Computed values

When dissolved Cd in divanadium nitride (P-31m) (rich limits set by the pure elements or spontaneous vacancies, ignoring other compounds) is calculated with PBEsol on r2SCAN geometries (remark: not checked against measurements), the V-rich equilibrium activation enthalpy of interstitial diffusion, with its most stable site as the zero of energy is 4.90 eV and the N-rich equilibrium activation enthalpy of interstitial diffusion, with its most stable site as the zero of energy is 6.58 eV.

When dissolved Sn in Nb2N (P-31m) (rich limits set by the pure elements or spontaneous vacancies, ignoring other compounds) is calculated with r2SCAN (remark: not checked against measurements; a lower, disordered structure isn't counted; this route is in doubt), the Nb-rich equilibrium activation enthalpy of interstitial diffusion, with its most stable site as the zero of energy is 6.04 eV and the N-rich equilibrium activation enthalpy of interstitial diffusion, with its most stable site as the zero of energy is 7.62 eV.